First-principles data

[rev-vdW-DF2//r²SCAN+rVV10] bare Cu(111), reaction C3H7Cl2Si* + H2 → C3H8Cl2Si + H* at a full inhibitor layer of trichloro(propyl)silane (bound by Si(nPr)Cl3 → SiC3H7Cl2* + Cl*; 2.0 per nm²), 1.48 nm² cell (remark: r2SCAN+rVV10 missed its lab check on layers' densities and losses): transition-state energy (relative to the separated reactants) = 0.68 eV, largest barrier from a minimum on the path itself = 0.49 eV, reaction energy (from the separated reactants to the adsorbed products) = 0.10 eV, reaction energy (from the separated reactants to the separated products) = 0.86 eV, desorption energy of the gaseous product = 0.77 eV